DFT results

| Crystal | Symmetry | Theory | Result |
|---|---|---|---|
| MnPo2O6 | P21/c | r²SCAN+U shifted to the HSE06 gap | refractive index at 589 nm at 15° to the c axis 2.38; refractive index n_b at 589 nm 2.45; index of refraction at 19° to the a-axis for a wavelength of 589 nm 2.53 |
| HfMo2O8 | P-31c | r²SCAN+rVV10 shifted to the HSE06 gap | n_o(589 nm) 2.07; refractive index for 589 nm light polarised parallel to the c-axis 2.13 |
| trigonal Cu1 F6 Ga1 Na1 | P3̄1c | r²SCAN shifted to the HSE06 gap | n_o(589 nm) 1.42; refractive index for 589 nm light polarised parallel to the c-axis 1.39 |
| C12H8N4O14Pr2 | C2/c | r²SCAN+rVV10 shifted to the HSE06 gap | index of refraction at 9° to the a-axis for a wavelength of 589 nm 1.59; refractive index n_b at 589 nm 1.77; n (λ = 589 nm, E nearly ⊥ ab) 1.83 |
| orthorhombic In2 O6 Te1 | Pnnm | r²SCAN shifted to the HSE06 gap | n_a(589 nm) 1.88; refractive index n_b at 589 nm 1.95; refractive index for 589 nm light polarised parallel to the c-axis 1.92 |
| orthorhombic PdS2 | Pbca | r²SCAN+rVV10 shifted to the HSE06 gap | n_a(589 nm) 4.98; refractive index n_b at 589 nm 4.67; refractive index for 589 nm light polarised parallel to the c-axis 3.21 |
| Nb3OBr7 | P3m1 | r²SCAN+rVV10 shifted to the HSE06 gap | n_o(589 nm) 2.60; refractive index for 589 nm light polarised parallel to the c-axis 2.32 |
| tetragonal As1 H1 Na2 | I4mm | r²SCAN shifted to the HSE06 gap | n_o(589 nm) 2.56; refractive index for 589 nm light polarised parallel to the c-axis 2.14 |
| orthorhombic H1 K3 O1 S4 W1 | Pmn2₁ | r²SCAN+rVV10 shifted to the HSE06 gap | n_a(589 nm) 2.16; refractive index n_b at 589 nm 2.14; refractive index for 589 nm light polarised parallel to the c-axis 1.99 |
| defect chalcopyrite HgGa2Te4 | I-4 | r²SCAN shifted to the HSE06 gap + SOC | n_o(589 nm) 3.87; refractive index for 589 nm light polarised parallel to the c-axis 3.96 |
| orthorhombic Ca7 N6 Zr1 | Ibam | r²SCAN shifted to the HSE06 gap | n_a(589 nm) 2.55; refractive index n_b at 589 nm 2.51; refractive index for 589 nm light polarised parallel to the c-axis 2.50 |
| triclinic Hf1 K4 O4 | P1̄ | r²SCAN shifted to the HSE06 gap | 589 nm refractive index along an indicatrix axis inclined at 16° to b 1.66; refractive index at 589 nm at 27° to the c axis 1.66; index of refraction at 23° to the a-axis for a wavelength of 589 nm 1.67 |
| Sr3BiO3Cl3 | Pnma | r²SCAN shifted to the HSE06 gap | n_a(589 nm) 1.87; refractive index n_b at 589 nm 1.86; refractive index for 589 nm light polarised parallel to the c-axis 1.84 |
| Sm3NiGaS7 | P63 | r²SCAN shifted to the HSE06 gap | n_o(589 nm) 2.60; refractive index for 589 nm light polarised parallel to the c-axis 2.66 |
| MgFeF6 | P-1 | r²SCAN+U shifted to the HSE06 gap | index of refraction at 62° to the a-axis for a wavelength of 589 nm 1.57; index of refraction at 41° to the a-axis for a wavelength of 589 nm 1.85; refractive index at 589 nm at 30° to the c axis 1.92 |
| AcFeSbO6 | P-31c | r²SCAN+U shifted to the HSE06 gap | n_o(589 nm) 2.27; refractive index for 589 nm light polarised parallel to the c-axis 2.09 |
| monoclinic Li2 Np1 Se4 Tl2 | C2/m | r²SCAN+rVV10 shifted to the HSE06 gap | refractive index at 589 nm at 21° to the c axis 2.93; refractive index n_b at 589 nm 3.05; index of refraction at 42° to the a-axis for a wavelength of 589 nm 3.13 |
| triclinic Ba1 Ca2 O9 Si3 | P1̄ | r²SCAN shifted to the HSE06 gap | 589 nm refractive index along an indicatrix axis inclined at 36° to b 1.69; refractive index at 589 nm at 37° to the c axis 1.69; index of refraction at 37° to the a-axis for a wavelength of 589 nm 1.70 |
| monoclinic Bi1 K1 O8 W2 | C2/c | r²SCAN shifted to the HSE06 gap + SOC | n (λ = 589 nm, E nearly ⊥ ab) 2.29; index of refraction at 4° to the a-axis for a wavelength of 589 nm 2.30; refractive index n_b at 589 nm 2.38 |
| monoclinic N4 O12 Ti1 | P2₁/c | r²SCAN+rVV10 shifted to the HSE06 gap | refractive index n_b at 589 nm 1.79; refractive index at 589 nm at 4° to the c axis 1.80; n(589 nm) nearly ⊥ bc 1.83 |
| In2PoS2 | I41md | r²SCAN shifted to the HSE06 gap + SOC | n_o(589 nm) 2.92; refractive index for 589 nm light polarised parallel to the c-axis 3.00 |
| trigonal Cd1 Co1 H6 K1 | P312 | r²SCAN shifted to the HSE06 gap | n_o(589 nm) 1.94; refractive index for 589 nm light polarised parallel to the c-axis 1.76 |
| NaBaInS3 | Cmcm | r²SCAN+rVV10 shifted to the HSE06 gap | n_a(589 nm) 2.35; refractive index n_b at 589 nm 2.36; refractive index for 589 nm light polarised parallel to the c-axis 2.32 |
| tetragonal F7 Na1 Ni2 Tl2 | I4/mmm | r²SCAN+U shifted to the HSE06 gap | n_o(589 nm) 1.80; refractive index for 589 nm light polarised parallel to the c-axis 1.78 |
| orthorhombic ordered SnSe₀.₂₅S₀.₇₅ | Pmn2₁ | r²SCAN+rVV10 shifted to the HSE06 gap | n_a(589 nm) 5.19; refractive index n_b at 589 nm 3.78; refractive index for 589 nm light polarised parallel to the c-axis 4.59 |
| CsTlIBr | R3m | r²SCAN shifted to the HSE06 gap + SOC | n_o(589 nm) 2.04; refractive index for 589 nm light polarised parallel to the c-axis 2.06 |
| tetragonal Mn2 P2 Sr1 | I4/mmm | r²SCAN shifted to the HSE06 gap | n_o(589 nm) 3.65; refractive index for 589 nm light polarised parallel to the c-axis 3.63 |
| NaLiCu2I4 | I-42m | r²SCAN+rVV10 shifted to the HSE06 gap | n_o(589 nm) 2.06; refractive index for 589 nm light polarised parallel to the c-axis 2.01 |
| C5H9NO2PbS | P21 | r²SCAN shifted to the HSE06 gap + SOC | n(589 nm) nearly ⊥ bc 1.92; refractive index at 589 nm at 8° to the c axis 2.05; refractive index n_b at 589 nm 2.09 |
| monoclinic Li2 O5 Ti2 | C2/m | r²SCAN shifted to the HSE06 gap | refractive index n_b at 589 nm 1.85; refractive index at 589 nm at 44° to the c axis 1.87; index of refraction at 46° to the a-axis for a wavelength of 589 nm 2.04 |
| monoclinic I1 Li1 O6 Pb2 | C2/m | r²SCAN shifted to the HSE06 gap + SOC | refractive index at 589 nm at 59° to the c axis 2.31; refractive index n_b at 589 nm 2.31; index of refraction at 23° to the a-axis for a wavelength of 589 nm 2.32 |
| monoclinic Br1 Cu1 I1 O2 Pb2 | Cm | r²SCAN+rVV10 shifted to the HSE06 gap | 589 nm refractive index along an indicatrix axis inclined at 48° to b 2.63; index of refraction at 25° to the a-axis for a wavelength of 589 nm 3.03; refractive index at 589 nm at 43° to the c axis 3.38 |